Computed values

Q: What does r2SCAN+rVV10 give for Hg₃S₂Se [Cc]?
A: The volume per atom is 26.7 Å3/atom.

Q: What does r2SCAN give for O₈P₂SiSr [C2/m]?
A: The volume per atom is 11.7 Å3/atom.